Compound & Space group & System & experimental value & Theory & Result \\
\hline
yttrium(III) oxide(0001) slab & R$\bar{3}$c, #167 & 7.5 Å thick & Y2O3 (Ia-3): electron affinity = 1.84 eV & DFT-PBE & CBM depth below vacuum 1.40 eV \\
BaCaGa$_{4}$P$_{4}$ & P$\bar{3}$m1, #164 & - & - & MACE-MPA-0 (machine-learned potential) & formation energy -0.66 eV per atom \\